YScO3 (R3c) / r²SCAN / modulus of rigidity 78 GPa / Young's modulus of elasticity 200 GPa
Ta2Ni5Ir2Se (P4/nmm), spin-paired calculation / r2SCAN+rVV10 / crystallographic density D_x 13.28 g/cm^3 / cohesive energy of the solid 6.34 eV atom⁻¹ / density of states at the Fermi level 0.436 per eV per atom